Simulation summary

Q: What does r2SCAN meta-GGA give for a substitutional Si impurity at the Ga site in SC16 GaAs [Pa-3, no. 205] (on 1 of 32 sublattice sites)?
A: The lattice constant a is 6.965 Å, the mean distance from the doped site to its 4 nearest neighbours is 2.427 Å and the change in volume per atom is 0.142 %.

Q: What does r2SCAN meta-GGA give for SnGe5Si2 [I-4, no. 82]?
A: The lattice constant a is 5.721 Å and the lattice constant c is 11.41 Å.

Task: estimate the DFT (PBEsol) result for a substitutional Ga impurity at the Co site (next to 4 Al and 4 Hf) in HfCo3Al2 [P-3m1, no. 164] (on 1 of 18 sublattice sites).
Answer: lattice constant a 4.158 Å, lattice constant c 10.25 Å, mean distance from the doped site to its 8 nearest neighbours 2.634 Å and change in volume per atom 1.387 %

Q: What does r2SCAN meta-GGA give for a substitutional B impurity at the C site in CsC2O2 [C2/m, no. 12] (on 1 of 16 sublattice sites)?
A: The lattice constant a is 11.12 Å, the lattice constant b is 7.014 Å, the lattice constant c is 4.865 Å, the mean distance from the doped site to its nearest neighbour is 1.282 Å and the change in volume per atom is 0.543 %.

Task: estimate the r2SCAN meta-GGA result for a substitutional Rh impurity at the Cu site in wurtzite-stannite MgCu2SiS4 (on 1 of 8 sublattice sites).
Answer: lattice constant a 7.531 Å, lattice constant b 6.421 Å, lattice constant c 6.200 Å, mean distance from the doped site to its 4 nearest neighbours 2.401 Å and change in volume per atom 0.525 %

Q: What does r2SCAN meta-GGA give for a substitutional Te impurity at the Mo site (site 1 of 2) in β-MgMoO4 (on 1 of 4 sublattice sites)?
A: The lattice constant a is 10.33 Å, the lattice constant b is 9.236 Å, the lattice constant c is 7.037 Å, the mean distance from the doped site to its 4 nearest neighbours is 1.816 Å and the change in volume per atom is 0.317 %.

Task: estimate the DFT (PBEsol) result for a (100)-cut slab of Fe5Pt5Pd2 (≈12-Å-thick layer, indices in the ordered crystal's lattice basis).
Answer: lattice constant a 2.707 Å, lattice constant b 10.07 Å, mean distance to the nearest neighbour 2.559 Å and height between the outermost atoms 10.65 Å

Q: What does r2SCAN meta-GGA give for Sb substituting for Ti in beta-Al2TiO5 [Cmcm] (1 in 6)?
A: The lattice constant a is 3.606 Å, the lattice constant b is 9.382 Å, the lattice constant c is 9.779 Å, the mean distance from the doped site to its 6 nearest neighbours is 2.075 Å and the change in volume per atom is 1.879 %.

Task: estimate the r2SCAN meta-GGA result for SrCu3O4 [Pm-3n].
Answer: lattice constant a 5.664 Å

Task: estimate the r2SCAN meta-GGA result for a substitutional Re impurity at the Mn site in Mn4Ir7Ge6 [Im-3m, no. 229] (on 1 of 8 sublattice sites) (remark: not the ground state).
Answer: lattice constant a 8.036 Å, mean distance from the doped site to its 12 nearest neighbours 2.851 Å and change in volume per atom -0.038 %

Task: estimate the r2SCAN meta-GGA result for Nb substituting for Fe in FeSn2 [I4/mcm] (1 in 8) (remark: not the ground state).
Answer: lattice constant a 6.688 Å, lattice constant c 5.324 Å, mean distance from the doped site to its 10 nearest neighbours 2.868 Å and change in volume per atom 2.702 %

Q: What does r2SCAN meta-GGA give for Zr4CO [Pnc2, no. 30]?
A: The lattice constant a is 5.734 Å, the lattice constant b is 5.284 Å and the lattice constant c is 6.515 Å.

Task: estimate the r2SCAN meta-GGA result for Zn substituting for Al (site 3 of 8) in Al8PAs5Sb2 [Cm] (1 in 24).
Answer: lattice constant a 7.040 Å, lattice constant b 4.070 Å, lattice constant c 26.98 Å, mean distance from the doped site to its 4 nearest neighbours 2.475 Å and change in volume per atom -0.195 %

Task: estimate the r2SCAN meta-GGA result for a substitutional Au impurity at the Cu site in Mg6Pd2Cu [P-3m1, no. 164] (on 1 of 4 sublattice sites).
Answer: lattice constant a 4.596 Å, lattice constant c 8.627 Å, mean distance from the doped site to its 8 nearest neighbours 2.753 Å and change in volume per atom 0.817 %

Task: estimate the r2SCAN meta-GGA result for a substitutional W impurity at the vanadium site in VNi2Ga [Fm-3m, no. 225] (on 1 of 8 sublattice sites).
Answer: lattice constant a 5.757 Å, mean distance from the doped site to its 8 nearest neighbours 2.518 Å and change in volume per atom 0.847 %

Q: What does DFT (PBEsol) give for a substitutional Gd impurity at the Nb site in A15 Nb3Ge (on 1 of 24 sublattice sites)?
A: The lattice constant a is 5.132 Å, the mean distance from the doped site to its 14 nearest neighbours is 3.054 Å and the change in volume per atom is 1.607 %.